Task: estimate the r2SCAN+rVV10 result for ordered Ta0.5Nb0.5Co3 in Fm-3m ((110) plane strained biaxially by +3%, remaining dimensions unchanged).
Answer: average DOS within approximately ±0.2 eV of the Fermi level 0.772 states/eV per atom, total energy per atom referenced to zero strain 39.56 meV/atom and average of the two in-plane principal stresses (tension taken as positive) 16.85 GPa

Q: What does rMS-RPBEl give for MoHf2Si6 in C222?
A: The average DOS within approximately ±0.2 eV of the Fermi level is 0.235 states/eV per atom.

Q: What does optB88-vdW give for SnZrSe2Te2 in C2/m?
A: The average DOS within approximately ±0.2 eV of the Fermi level is 0.496 states/eV per atom.

Q: What does r2SCAN+SOC give for ZrTaSeTe3 in P3m1 (+1% biaxial strain in the (0001) plane, other dimensions held)?
A: The average DOS within approximately ±0.2 eV of the Fermi level is 0.490 states/eV per atom.